DFT results

ScMgRh4Ga2 (P4/mmm)
functional: r2SCAN
nearest neighbours (Mg–Rh): 2.64 Å
nearest neighbours (Rh–Ga): 2.64 Å
nearest neighbours (Sc–Rh): 2.67 Å

Co1 Ga2 Nb1 (No. 123)
functional: r2SCAN
nearest neighbours (Co–Ga): 2.47 Å
nearest neighbours (Nb–Ga): 2.83 Å